{"compound": "C24H12Br2F8N6O2", "space_group": "P-1", "method": "r²SCAN+rVV10 shifted to the HSE06 gap", "refractive index at 589 nm (at 49° from c)": 1.52, "refractive index at 589 nm (at 34° from a)": 1.86, "refractive index at 589 nm (at 44° from c)": 2.35}
{"compound": "La2Pd3Ge", "space_group": "Fmmm", "method": "r2SCAN", "mean Bader basin volume (La) [Å³]": 22.0, "mean Bader basin volume (Pd) [Å³]": 23.7, "mean Bader basin volume (Ge) [Å³]": 21.6}